DFT results

| formula | system | method | remark | Fermi level, counted upwards from the conduction band minimum, at which the ion takes two electrons and parts into a neutral O vacancy and a distant ion (charge +1) [eV] |
|---|---|---|---|---|
| F_O defect in a-In-Ga-Zn-O with a cation ratio of In:Ga:Zn = 1:1:2 | averaged across sites | HSE06 | a learned potential made the glass; not checked against measurements | 0.30 |
| F on O's site in amorphous InGaZnO4 | at an O site originally bonded to In at 2.06 Å, Zn at 2.16 Å, In at 2.21 Å, In at 2.24 Å | HSE06 | a learned potential made the glass; not checked against measurements; one site in one model | 0.26 |
| substitutional Cl on the O site in amorphous In-Zn-O (In:Zn = 1:3) | at the oxygen position bound to zinc at 1.97, 1.99 and 2.06 Å and to indium at 2.22 Å before defect formation | HSE06 (relaxed in HSE06) | a learned potential made the glass; not checked against measurements; one site in one model | 0.94 |
| F on O's site in amorphous In-Ga-Zn oxide (In:Ga:Zn = 1:2:1) | at an O site originally bonded to Ga at 1.82 Å, Ga at 1.85 Å, Ga at 2.09 Å | HSE06 (relaxed in HSE06) | a learned potential made the glass; not checked against measurements; one site in one model | 0.25 |
| F on O's site in amorphous In-Zn oxide (In:Zn = 1:1) | at an O site originally bonded to Zn at 1.93 Å, In at 2.11 Å, In at 2.13 Å, In at 2.62 Å | HSE06 | a learned potential made the glass; not checked against measurements; one site in one model | 0.63 |
| substitutional Cl on the O site in amorphous In-Ga-O (In:Ga = 1:1) | O site originally coordinated by two Ga at 1.84 and 1.84 Å and one In at 2.18 Å | HISS | a learned potential made the glass; not checked against measurements; one site in one model | 0.63 |
| substitutional F on the O site in amorphous Ga-Zn-O (Ga:Zn = 1:1) | O site originally coordinated by two Ga at 1.83 and 1.88 Å and one Zn at 1.99 Å | HSE06 | a learned potential made the glass; not checked against measurements; one site in one model | 0.20 |
| Cl_O defect in a-In-Ga-Zn-O with a cation ratio of In:Ga:Zn = 10:1:1 | averaged across sites | HSE06 | a learned potential made the glass; not checked against measurements; the sites that gave a value needn't be typical; some of the neutral vacancies are shallow in r2SCAN, and may ionise in a larger cell | 0.59 |
| Cl on O's site in amorphous In-Zn oxide (In:Zn = 1:5) | at an O site originally bonded to Zn at 1.94 Å, Zn at 1.94 Å, Zn at 2.03 Å, Zn at 2.14 Å | HSE06 | a learned potential made the glass; not checked against measurements; one site in one model; includes a lasting rearrangement of the glass | 1.22 |
| substitutional F on the O site in amorphous In-Zn-O (In:Zn = 2:1) | averaged across sites | HISS | a learned potential made the glass; not checked against measurements; the sites that gave a value needn't be typical; some of the neutral vacancies are shallow in r2SCAN, and may ionise in a larger cell | 0.59 |